With PBEsol, we obtain for the band of the antisymmetric Si-O stretch of O bonded to two Si (one mode per cell) at the reacting site before the step O-H* + O-SiMe2(NMe2)* → (O)2SiMe2* + HNMe2 (earlier: SiMe2(NMe2)2 binds at O-H and loses NMe2 as HNMe2) on a-SiO2 with 4.1 surface OH sites per nm² (1.5 nm² cell) (remark: not checked against measurements; one small patch, and a learned potential made the glass) an infrared intensity (per cell, field normal to the surface) of 210 km/mol.